Simulation summary

Formula & Case & Method & Remark & Bader effective charge of the H atom (negative = electrons gained) [e] \\
\hline
interstitial H in a stack of orthorhombic Hf0.5Zr0.5O2 between W(001) electrodes with 6.0 more O per nm² & in the electrode's outer plane at interface 1, 7.5×10¹³ per cm² & HSE06 & one site in one model & -0.46 \\